RbPaCl5 [C2/c] by r2SCAN+rVV10 => magnitude of the spin contribution to the protactinium magnetic moment in the presence of SOC 0.84 μB
Li2PaPd5 [I4/mmm] by r2SCAN => unscreened free-carrier plasma energy ħω_p 2.73 eV, minimum principal-axis bare plasma energy ħω_p,min 2.26 eV, lowest plasmon frequency 10.39 eV, percentage of solar radiation absorbed by an opaque slab 48 %, fraction of daylight transmitted by a 10-nm-thick film 21 %, width of the hyperbolic region 0.00 eV
Al2CoF9 [C2/m] by r2SCAN+U => number of 3d electrons per cobalt atom in filled states 6.5, band center ε_3d − E_VBM of occupied Co states -4.51 eV, number of 3p electrons per aluminum atom in filled states 0.5, band center ε_3p − E_VBM of occupied Al states -3.84 eV, number of 2p electrons per fluorine atom in filled states 5.7, band center ε_2p − E_VBM of occupied F states -2.34 eV
H4B2O4 [P21/c] by r2SCAN+rVV10 => valence-band separation E_v1 − E_v2 0.00 eV